We ran r2SCAN on InAsF6 (space group #148) and found that its average on-site force constant of In is 18 N/m, its average on-site force constant of As is 808 N/m and its average on-site force constant of F is 176 N/m.
When Zr2B (space group R-3m) is calculated with r2SCAN, the superconducting energy gap is 0.24 meV, the relative width of the superconducting gap distribution is 75 %, the λL is 66 nm, the superconducting coherence length is 230 nm, the electronic heat capacity coefficient renormalised by electron-phonon coupling is 5.7 mJ/(K² mol of formula units) and the N_↑(EF) + N_↓(EF) is 0.52 per eV per atom.
We ran r2SCAN and HSE06 on CuMg2(PO4)2 (space group P-1) and found that its wavenumber of the most intense infrared band is 970 cm-1, its intensity of the strongest IR band is 1590 km/mol, its summed IR intensity ΣI_IR is 8050 km/mol and its highest LO frequency of the IR-active modes is 1203 cm-1.
Experimentally, MgS (rock-salt, Fm-3m) has an electronic permittivity of 5.11. We ran r2SCAN on magnesium monosulfide (space group #160) and found that its Raman shift Δν̃ of the most intense peak is 329 cm-1, its area % of the strongest Raman peak is 34, its Raman efficiency (strongest line) is 9.9 ×10⁻⁹ per cm per sr, its Raman scattering efficiency integrated over the whole spectrum is 29 ×10⁻⁹ per cm per sr and its average electronic dielectric constant is 3.76.